TaZrCN in R-3m by AM05 → density of electronic states g(E) within roughly 0.2 eV on either side of the Fermi level 0.292 states/eV per atom
C3H5ClN2S in P21/c by rVV10 → frequency of the lowest Γ-point optical mode (negative values denote imaginary frequencies) 26.14 1/cm
CuCoAgTi in Pmmm, No. 47, in the TiRhCoCu lattice by MS2 → density of electronic states g(E) within roughly 0.2 eV on either side of the Fermi level 0.904 states/eV per atom, mean Fermi velocity ⟨v$_F$⟩ 2.252 10⁵ m/s, spin polarization ratio near the Fermi energy 24.45 %, maximum local spin moment 0.979 μ_B
Ti2CdBr4 in C2/m by r2SCAN → average volume per atom 29.1 A^3/atom
Fe6ZnGe in P4/mmm by GAM → density of electronic states g(E) within roughly 0.2 eV on either side of the Fermi level 0.713 states/eV per atom, spin polarization ratio near the Fermi energy -44.97 %, maximum local spin moment 2.744 μ_B
Pb$_5$SO$_8$ in P2$_1$/c, No. 14 by PBEsol → calculated minimum direct band gap 2.353 eV
gallium(II) sulfide (GaS) in Pnnm, No. 58 by PBEsol (remark: doubtful) → Poisson's ratio (Voigt–Reuss–Hill average) 0.182, polycrystalline P-wave velocity 3.809 km s⁻¹, polycrystalline transverse sound velocity 2.376 km s⁻¹, Debye temperature derived from elastic moduli 286.9 K [measured: GaS (hexagonal, P63/mmc): Debye temperature = 215 K]
Mg3Si2GeP6 in C2 by PBEsol → calculated band gap 0.46 eV
Sc$_2$PSbO$_8$ in Cmmm, No. 65 by DD-r²SCANH → calculated minimum direct band gap 3.712 eV
NiIrSi$_4$ in R$\bar{3}$m, No. 166 by r2SCAN → a-axis length 3.917 Å, length of lattice vector c 19.22 Å, ρ 7.087 g/cc, average nearest-neighbor distance 2.362 Å, minimum first-shell coordination distance d$_{min}$ of Si 2.328 Å, longest Si–X distance (X = first-shell neighbor) 2.758 Å
V$_2$Zr$_2$C$_3$ in C2/m, No. 12 by N12 (remark: doubtful: it includes the strain energy of another functional's geometry) → formation energy from the elements -0.71 eV/atom
BiCsS$_2$ in R3m, No. 160 by B3PW91 → calculated band gap 2.27 eV [measured: BiCsS2 (γ): band gap = 1.1 eV]
TiAl3-type InPd$_3$ by r²SCAN+rVV10 → reflectance at 589 nm 62.75 %, refractive index n (λ = 589 nm) 2.434, imaginary part of the refractive index at 589 nm 3.787, refractive index n (λ = 193 nm) 1.324, imaginary part of the refractive index at 193 nm 1.428
In$_5$Fe in I4/mcm, No. 140 by r2SCAN → average nearest-neighbor distance 2.862 Å, a-axis length 7.108 Å, length of lattice vector c 10.94 Å, avg. 1NN shell distance (In site) 3.064 Å
Mn$_3$MoB$_4$ in Pm, No. 6 by PBEsol → average volume per atom 8.7 A^3/atom
Hf3FeNi2 in P4/mmm by PET-OMat-S (machine-learned potential) → C$_{44}$ 45.80 GPa, Poisson's ratio (Voigt–Reuss–Hill average) 0.366, polycrystalline P-wave velocity 4.069 km s⁻¹, polycrystalline transverse sound velocity 1.873 km s⁻¹, Debye temperature derived from elastic moduli 250.4 K